Calculations on BaAg2GeSeS3 (Cm) with r²SCAN (remark: doubtful: the cell and its end members may not have kept one structure) yield an energy of mixing ΔE_mix (reference states: BaAg2GeS4 and BaAg2GeSe4, both in space group I-42m) of 4.336 meV/atom.